Simulation summary

r²SCAN predicts that a (110) film of Sc5GeS4 (about 12 Å thick ({210} on the underlying cubic axes), with Y for the outermost Sc) has a workfunction of 2.12 eV.
r²SCAN predicts that the point defect V(Zn)⁰ in a sheet of PSYZn (32-site supercell) (remark: doubtful) has a workfunction of 6.75 eV.
GAM gives the (010) surface of As2Mo in C2/m (6.6 Å slab) a workfunction of 4.36 eV.
HSE06 predicts that the (10-10) surface of Mg3Y3CuSi2 in P-62m (12.4 Å film) has a workfunction of 2.97 eV.